Calculated properties

an isolated pair of neutral Si and Cr atoms, lowest electronic state found, head-on collision, by centre-of-mass energy | scalar-relativistic MP2 (remark: not checked against measurements) | distance of closest approach (at 3000 eV): 0.2914 Å
V_O defect decorated with H and F in the vicinity of the a-SiO2-on-a-InGaZnO4 interface (structural model 2), 0.4 Å into the amorphous SiO2 from interface 1 | HSE06 (remark: one site in one model; includes a wider rearrangement of the stack; its depth differs with its charge; not checked against measurements) | binding energy (positive if bound) relative to a free H atom and a free F atom (charge +2 before and after): 10.05 eV | binding energy (positive if bound) relative to a free H atom and a free F atom (Fermi level at the VBM of amorphous InGaZnO4): 10.05 eV | binding energy (positive if bound) relative to a free H atom and a free F atom (Fermi level at mid-gap of amorphous InGaZnO4): 10.05 eV | binding energy (positive if bound) relative to a free H atom and a free F atom (Fermi level at the CBM of amorphous InGaZnO4): 7.90 eV
HfSi [Pnma, #62], complex of one Si atom on an Hf site and one Hf vacancy | r²SCAN (remark: not checked against measurements) | binding energy (positive if they attract) (Hf vacancy and Si on Hf's site): 0.24 eV
fluorine-terminated silicon (111) with one Si-F bond per top-layer atom, etch step (*Si)SiF3 + H2O(g) → *SiH + SiF3(OH)(g) (H2O breaking the last Si-Si back bond; once the site has reacted with 2 F2), 1.15 nm² cell | HSE06-D3(BJ)//r²SCAN+rVV10 (remark: not checked against measurements; an adsorbed atom starts beneath the surface) | adsorption energy before reaction (negative if bound): -0.31 eV